Computed values

[rev-vdW-DF2] RuCl4 adsorbed on Ru(0001) precovered with 23.6 B per nm², 1.02 nm² cell (remark: the surface itself rearranges; a bond is so stretched that an adsorbate may be little more than its pieces; an adsorbed state may be short-lived; the layer has a lower arrangement that the search missed; the search may have missed a lower arrangement of the layer): d(Ru_ads–B_surf), shortest = 2.03 Å, d(Cl_ads–B_surf), shortest = 1.77 Å, max. Ru-Cl bond length (adsorbate) = 2.44 Å